Calculated properties

A (110) slab of TaWMo₂ (Fm3̄m, cubic) (6.8 Å thick film) was studied in PBE, where its mean distance to the nearest neighbour equals 2.708 Å, its distance between the film's outermost nuclei equals 4.495 Å and its shortest distance between two atoms equals 2.668 Å.